First-principles data

TaNbN2 in P-3m1, (10-10) surface, 10.1 Å film
functional: PBEsol
remark: doubtful: it includes the strain energy of another functional's geometry
specific surface energy: 2.13 J m-2

Al$_2$Cu (100) surface in C2/m, 6.7 Å film
functional: PBE
specific surface energy: 0.86 J m-2

InBAsBi in R3m, (11-20) surface, 4.1 Å film
functional: PBE
specific surface energy: 0.30 J m-2

TiWAl$_4$ (010) surface in Amm2, 3.9 Å film
functional: PBE
specific surface energy: 1.78 J m-2

TiCrC$_2$ (11$\bar{2}$0) surface in R$\bar{3}$m, 5.9 Å film
functional: PBEsol
remark: doubtful
specific surface energy: 3.10 J m-2

Cu$_3$Al$_4$ (100) surface in C2/m, 4.3 Å film
functional: EAM (force field)
specific surface energy: 1.18 J m-2

Ta$_2$Nb$_3$N$_5$ (010) surface in Amm2, 7.4 Å film
functional: PET-MAD-S 1.6 (machine-learned potential)
specific surface energy: 3.46 J m-2

Co$_2$Al$_5$ (001) surface in C2/m, 17.8 Å film
functional: LDA
specific surface energy: 1.59 J m-2

La$_2$CdSi (010) surface in Amm2, 9.1 Å film
functional: MACE-MPA-0 (machine-learned potential)
specific surface energy: 0.79 J m-2

TaWO$_4$ (010) surface in Cmmm, 7.1 Å film
functional: PBE
specific surface energy: 1.14 J m-2

rock salt titanium nitride (001) surface, 4.2 Å film
functional: WC
remark: doubtful: it includes the strain energy of another functional's geometry
specific surface energy: 1.58 J m-2

InGaS$_2$ (100) surface in Pmn2$_1$, 3.8 Å film
functional: rev-vdW-DF2
remark: doubtful: it includes the strain energy of another functional's geometry
specific surface energy: 0.37 J m-2

HfTaC$_2$ (11$\bar{2}$0) surface in R$\bar{3}$m, 6.4 Å film
functional: PBE
remark: doubtful: it includes the strain energy of another functional's geometry
specific surface energy: 3.57 J m-2

(100) Ga₂AlBi₃ surface in I4̄m2, tetragonal, 9.0 Å slab
functional: MACE-MPA-0 (machine-learned potential)
specific surface energy: 0.32 J m-2

B1 lanthanum antimonide (001) surface, 9.8 Å film
functional: PBEsol
specific surface energy: 0.58 J m-2

B2 ScRu (110) surface, 4.5 Å film
functional: PW91
remark: doubtful: it includes the strain energy of another functional's geometry
specific surface energy: 1.82 J m-2

Al2AsN in Cm, (010) surface, 5.4 Å film
functional: LDA
remark: doubtful: it includes the strain energy of another functional's geometry
specific surface energy: 0.79 J m-2

MnFe$_3$ (010) surface in Cmmm, 3.9 Å film
functional: PET-OMat-S (machine-learned potential)
specific surface energy: 2.49 J m-2

beta-germanium nitride (0001) surface, 7.7 Å film
functional: PBEsol
specific surface energy: 2.16 J m-2

SnGeN$_2$ (010) surface in Ima2, 3.9 Å film
functional: PBE
specific surface energy: 0.96 J m-2

W$_2$MoSi$_6$ (001) surface in C222, 13.2 Å film
functional: PBEsol
specific surface energy: 2.26 J m-2

rock salt lithium chloride (001) surface in Fm$\bar{3}$m, 10.2 Å film
functional: LDA
remark: doubtful: it includes the strain energy of another functional's geometry
specific surface energy: 0.31 J m-2

Ta$_2$NbTe$_6$ (010) surface in Cm, 5.4 Å film
functional: PBE
specific surface energy: 0.46 J m-2

Ru3Pt in Pm-3m, (111) surface, 4.4 Å film
functional: PET-OMAD-S (machine-learned potential)
specific surface energy: 2.12 J m-2